- Ti3Fe5P4 [Pm]: DFT (PBE) total magnetic moment per atom 0.00 μB per atom
- WVSe2Te2 [P-6m2, No. 187], constrained to the TaWSe2Te2 lattice: rev-vdW-DF2 total magnetic moment per atom 0.14 μB per atom
- rock-salt vanadium monoxide: r2SCAN meta-GGA (remark: not the ground state) total magnetic moment per atom 1.46 μB per atom
- Fe2Co [Fmmm], +1.5% biaxial strain in the (010) plane, other dimensions held: DFT (PBEsol) total magnetic moment per atom 2.25 μB per atom
- V2MoNbO8 [Pmmm, No. 47]: DFT (PBE) total magnetic moment per atom 0.33 μB per atom
- CrTaNbC3 [Amm2], spins alternating (100) planes: DFT (PBEsol) total magnetic moment per atom 0.00 μB per atom
- MnVS3 [C2], on the lattice of MnPS3: DFT-LDA total magnetic moment per atom 0.00 μB per atom
- ReMoTe4 [P-6m2, No. 187], under 3 GPa: DFT (PBEsol) total magnetic moment per atom 0.08 μB per atom
- CrMoCa2O6 [P4/mmm, No. 123]: r2SCAN meta-GGA total magnetic moment per atom 0.00 μB per atom
- NiPtCo2 [Cmmm, No. 65], -2.25% [001] uniaxial strain: SCAN total magnetic moment per atom 1.21 μB per atom
- Co8FeTi3 [P6_3mc, No. 186]: DFT (PBE) total magnetic moment per atom 0.78 μB per atom
- Ni4ZrHfCo4 [Cmmm, No. 65], constrained to the Co4HfZrSi4 lattice: r2SCAN meta-GGA total magnetic moment per atom 0.74 μB per atom
- NiNa2GeO4 [Pc, No. 7]: PBE+U total magnetic moment per atom 0.25 μB per atom
- NbVSe4 [P2_1/c, No. 14], ferromagnetic order: rev-vdW-DF2 total magnetic moment per atom 0.26 μB per atom
- VP2O7 [P21], +2.4% biaxial strain in the (100) plane, other dimensions held: DFT (PBE) total magnetic moment per atom 0.10 μB per atom
- Ti2V2Mn2FeCo [P4mm]: AM05 total magnetic moment per atom 0.03 μB per atom
- CrMgK2F6 [I4/mmm, No. 139]: LDA+U total magnetic moment per atom 0.40 μB per atom
- cubic GaMn3 [Fm-3m, No. 225], +1% biaxial strain parallel to (001): DFT (PBEsol) (remark: not the ground state) total magnetic moment per atom 0.84 μB per atom [experiment: GaMn3 (cubic D0_3, Fm-3m): saturation moment per atom = 0.133 μB (film, 300 K, on V-buffered MgO, possible atomic disorder)]
- NiPtCo6 [P-6m2, No. 187]: DFT-LDA total magnetic moment per atom 1.33 μB per atom
- GaNiKF6 [Imma, No. 74]: r2SCAN meta-GGA total magnetic moment per atom 0.00 μB per atom
- Mn3CdCs4F12 [R-3m, No. 166]: PBE+U total magnetic moment per atom 0.25 μB per atom
- CuFeOSe [P3m1]: DFT (PBEsol) (remark: not the ground state) total magnetic moment per atom 1.07 μB per atom
- LuNiBi [F-43m], on the lattice of LuNiSb: PBE0 total magnetic moment per atom 0.00 μB per atom
- NbRuBa2O6 [P4/mmm, No. 123]: r2SCAN meta-GGA total magnetic moment per atom 0.12 μB per atom
- LiNbO3-type InFeO3 [R3c], +2% biaxial strain in the (11-20) plane, other dimensions held: DFT (PBEsol) (remark: not the ground state) total magnetic moment per atom 0.71 μB per atom
- IrCo2Ni [Pmm2]: DFT (PBE) total magnetic moment per atom 1.11 μB per atom
- AgMn5F12 [Cmmm, No. 65]: PBE+U total magnetic moment per atom 1.33 μB per atom
- Ti3Mn3InP [Amm2], on the lattice of Ti3Mn3InAs: DFT (PBEsol) (remark: doubtful) total magnetic moment per atom 0.61 μB per atom
- NbFeS4 [P-6m2, No. 187]: DFT-LDA total magnetic moment per atom 0.19 μB per atom
- FeMnPtNi [Pmmm], +3% biaxial strain in the (001) plane: DFT (PBE) total magnetic moment per atom 0.00 μB per atom
- MoNbO5 [Amm2, No. 38], under 4 GPa: DFT (PBE) total magnetic moment per atom 0.09 μB per atom
- GdN (gadolinium nitride) [Fm-3m, No. 225], -0.5% biaxial strain parallel to (110): r2SCAN+D3(BJ) total magnetic moment per atom 3.50 μB per atom [experiment: unstrained GdN (Fm-3m): saturation moment per atom = 3.3 μB (0 K)]